First-principles data

crystal & space group & case & theory & result \\
\hline
CoIr₈ & I4/mmm & (110) slab, film 11.4 angstroms in thickness & r2SCAN+rVV10 & E_vac − EF 5.68 eV \\
ZrSc₅Sb₆ & C2/m & neutral missing Sc atom (site 3 of 3), 48 atoms per supercell & BEEF-vdW & electronic DOS in a window of about ±0.4 eV centered on the Fermi energy 0.280 states/eV per atom \\